Simulation summary

Mg14ZrCu (space group Amm2) by DFT (r2SCAN) => unscreened plasma energy of free electrons 3.67 eV, least unscreened plasma energy over polarisations 2.85 eV, lowest plasmon 11.46 eV, plasmonic quality −ε1/ε2 at 633 nm 1.3, sunlight absorbed by an opaque piece 21 %, daylight through a 10 nm film 20 %
Ca2Au3Ga (space group Pmm2) by DFT (r2SCAN) => unscreened plasma energy of free electrons 4.96 eV, least unscreened plasma energy over polarisations 4.29 eV, lowest plasmon 11.18 eV, plasmonic quality −ε1/ε2 at 633 nm 0.82, sunlight absorbed by an opaque piece 33 %, daylight through a 10 nm film 44 %